{"compound": "Cl-doped Σ7 (321)[-111] symmetric tilt grain boundary of fcc Rh", "system": "substitutional solute on the Rh site, 3.7 atoms nm⁻²", "method": "r2SCAN", "remark": "the solute changed the boundary's structure", "shortest Cl-Rh distance [Å]": 2.34, "Bader charge of the Cl solute [e]": -0.41, "expansion normal to the boundary, relative to the clean one [Å]": 0.13}